InGa₄Al₃N₈ in No. 6, neutral vacant gallium site (site 4 of 4), relative to the pure elements, supercell of 64 atoms | MACE-MPA-0 (machine-learned potential) | formation enthalpy: 5.9 eV
Co₄B₃ in No. 15, neutral vacant cobalt site (site 1 of 2), B-rich limit, 42-atom supercell | SevenNet-l3i5 (machine-learned potential) | formation enthalpy: 1.0 eV